First-principles data

PBE0-D3(BJ)//ωB97X-D3(BJ) run on gas-phase dissociative electron attachment e⁻ + MeNH2 → CH3⁻ + NH2, parent molecule: methylamine (remark: not checked against measurements) finished: 0 K thermochemical limit for the reaction = 3.57 eV
r2SCAN-D4//ωB97X-D3(BJ) run on the gas-phase dissociative ionization e⁻ + SiF2ClI → SiF2I + Cl⁺ + 2 e⁻ (remark: not checked against measurements) finished: 0 K thermochemical limit for the reaction = 17.69 eV
r2SCAN-D4//ωB97X-D3(BJ) run on gas-phase EI fragmentation ScCl3(C2H4) + e⁻ → [ScCl2(C2H4)]⁺ + Cl + 2e⁻ (remark: not checked against measurements) finished: 0 K thermochemical limit for the reaction = 11.63 eV
PBE0-D3(BJ)//ωB97X-D3(BJ) run on appearance of Cl⁺ from gaseous MoCl2Br3 under electron impact (co-products: MoClBr3 + 2 e⁻) (remark: not checked against measurements) finished: 0 K thermochemical limit for the reaction = 14.81 eV
B2GP-PLYP-D3(BJ)//ωB97X-D3(BJ) run on gas-phase dissociative electron attachment e⁻ + Ru(MeCp)(dmpd) → Ru(dmpd)⁻ + MeCp, dmpd: 2,4-dimethylpentadienyl (remark: not checked against measurements) finished: 0 K thermochemical limit for the reaction = 5.13 eV
r2SCAN-D4//ωB97X-D3(BJ) run on dissociative attachment process e + MnCl3 → Cl⁻ + MnCl2 in the gas phase (remark: not checked against measurements) finished: 0 K thermochemical limit for the reaction = -1.34 eV
PBE0-D3(BJ)//ωB97X-D3(BJ) run on gas-phase dissociative electron attachment e⁻ + C6F5 → C6F4⁻ (SMILES Fc1c#cc(F)c(F)c1F) + F, parent molecule: pentafluorophenyl radical (remark: not checked against measurements) finished: 0 K thermochemical limit for the reaction = 1.85 eV
PBE0-D3(BJ)//ωB97X-D3(BJ) run on gas-phase dissociative electron attachment e⁻ + ZnEt(SiMe3) → Zn(SiMe3) + C2H5⁻ (remark: not checked against measurements) finished: 0 K thermochemical limit for the reaction = 2.93 eV
CCSD(T)//ωB97X-D3(BJ) run on gas-phase EI fragmentation CH2FBr + e⁻ → [CHFBr]⁺ + H + 2e⁻ finished: 0 K thermochemical limit for the reaction = 12.53 eV
r2SCAN-D4//ωB97X-D3(BJ) run on the gas-phase dissociative electron attachment e⁻ + Hf(NMe2)(OEt) → Hf(OEt) + NMe2⁻ (remark: not checked against measurements) finished: 0 K thermochemical limit for the reaction = 3.19 eV
r2SCAN-D4//ωB97X-D3(BJ) run on gas-phase dissociative electron attachment e⁻ + Hf(CH2SiMe3)Cl3 → HfCl3 + CH2SiMe3⁻ (remark: not checked against measurements) finished: 0 K thermochemical limit for the reaction = 2.68 eV
ωB97M-V//ωB97X-D3(BJ) run on electron-impact ion-pair formation from gas-phase GaH(NH3) producing GaH⁻ and NH3⁺ (remark: not checked against measurements) finished: 0 K thermochemical limit for the reaction = 10.44 eV
ωB97M-V//ωB97X-D3(BJ) run on the gas-phase ion-pair formation e⁻ + MoCp2(OH)2 → MoCp(OH)2⁺ + Cp⁻ + e⁻ (remark: not checked against measurements; a ground state's spin is unsure) finished: 0 K thermochemical limit for the reaction = 6.77 eV
B2GP-PLYP-D3(BJ)//ωB97X-D3(BJ) run on electron-impact ion-pair formation from gas-phase CHI giving CI⁺ and H⁻ (remark: not checked against measurements; a ground state's spin is unsure) finished: 0 K thermochemical limit for the reaction = 11.34 eV
ωB97M-V//ωB97X-D3(BJ) run on appearance of Cl⁺ from gaseous MoHCl2 under electron impact (co-products: MoHCl + 2 e⁻) (remark: not checked against measurements) finished: 0 K thermochemical limit for the reaction = 16.92 eV
CCSD(T)//ωB97X-D3(BJ) run on gas-phase ion-pair formation e⁻ + Zn(allyl) → Zn⁺ + allyl⁻ + e⁻ (remark: not checked against measurements) finished: 0 K thermochemical limit for the reaction = 9.05 eV
r2SCAN-D4//ωB97X-D3(BJ) run on gas-phase dissociative ionization e⁻ + Zr(vinyl)4 → Zr(vinyl)3⁺ (rearranged) + C2H3 + 2 e⁻ (remark: not checked against measurements) finished: 0 K thermochemical limit for the reaction = 8.56 eV
ωB97M-V//ωB97X-D3(BJ) run on electron-impact ion-pair formation from gas-phase CClBrI2 giving CClBrI⁺ and I⁻ (remark: not checked against measurements) finished: 0 K thermochemical limit for the reaction = 6.37 eV
r2SCAN-D4//ωB97X-D3(BJ) run on gas-phase ion-pair formation e⁻ + BMeCl → BMe⁺ + Cl⁻ + e⁻ (remark: not checked against measurements) finished: 0 K thermochemical limit for the reaction = 9.30 eV
ωB97M-V//ωB97X-D3(BJ) run on gas-phase EI fragmentation SbH2Cl + e⁻ → [SbHCl]⁺ + H + 2e⁻ (remark: not checked against measurements) finished: 0 K thermochemical limit for the reaction = 11.14 eV
PBE0-D3(BJ)//ωB97X-D3(BJ) run on dissociative attachment process e + CuF(OH) → F⁻ + Cu(OH) in the gas phase (remark: not checked against measurements; the double hybrid and the other functionals disagree) finished: 0 K thermochemical limit for the reaction = 0.72 eV
B2GP-PLYP-D3(BJ)//ωB97X-D3(BJ) run on dissociative attachment process e + SbF3 → F⁻ + SbF2 in the gas phase (remark: not checked against measurements) finished: 0 K thermochemical limit for the reaction = 1.58 eV
r2SCAN-D4//ωB97X-D3(BJ) run on the gas-phase ion-pair formation e⁻ + AsH2(SH) → AsH(SH)⁺ + H⁻ + e⁻ (remark: not checked against measurements) finished: 0 K thermochemical limit for the reaction = 10.25 eV
ωB97M-V//ωB97X-D3(BJ) run on electron-induced cleavage of a free TiCl3(NCO) molecule into neutral TiCl3, the NCO⁺ fragment ion and 2 outgoing electrons (remark: not checked against measurements) finished: 0 K thermochemical limit for the reaction = 15.42 eV
r2SCAN-D4//ωB97X-D3(BJ) run on the gas-phase ion-pair formation e⁻ + SiCl2(OiPr) → SiCl2⁻ + OiPr⁺ (rearranged) + e⁻ (remark: not checked against measurements) finished: 0 K thermochemical limit for the reaction = 7.56 eV
ωB97M-V//ωB97X-D3(BJ) run on gas-phase dissociative electron attachment e⁻ + Mo(NMe2)2 → Mo(NMe2)⁻ + NMe2 (remark: not checked against measurements) finished: 0 K thermochemical limit for the reaction = 2.46 eV
B2GP-PLYP-D3(BJ)//ωB97X-D3(BJ) run on gas-phase dissociative ionization e⁻ + C6H5Br → C6H4Br (SMILES Brc1[c]cccc1) + H⁺ + 2 e⁻, parent molecule: bromobenzene (remark: this method's mean absolute error is over its lab check's limit) finished: 0 K thermochemical limit for the reaction = 18.42 eV
r2SCAN-D4//ωB97X-D3(BJ) run on gas-phase ion-pair formation e⁻ + CuCp(NMe3) → Cu(NMe3)⁺ + Cp⁻ + e⁻ (remark: not checked against measurements) finished: 0 K thermochemical limit for the reaction = 7.29 eV
PBE0-D3(BJ)//ωB97X-D3(BJ) run on the gas-phase dissociative electron attachment e⁻ + CoCl(OH) → Co(OH)⁻ + Cl (remark: not checked against measurements) finished: 0 K thermochemical limit for the reaction = 3.32 eV
B2GP-PLYP-D3(BJ)//ωB97X-D3(BJ) run on the gas-phase ion-pair formation e⁻ + RhMeF2 → RhMeF⁺ + F⁻ + e⁻ (remark: not checked against measurements) finished: 0 K thermochemical limit for the reaction = 9.62 eV
PBE0-D3(BJ)//ωB97X-D3(BJ) run on gas-phase EI fragmentation pathway Bi(OH)3 + e⁻ → [Bi(OH)2]⁺ + OH + 2e⁻ (remark: not checked against measurements) finished: 0 K thermochemical limit for the reaction = 10.80 eV
PBE0-D3(BJ)//ωB97X-D3(BJ) run on gas-phase dissociative electron attachment e⁻ + InMe2(NH2) → InMe2⁻ + NH2 (remark: not checked against measurements) finished: 0 K thermochemical limit for the reaction = 1.98 eV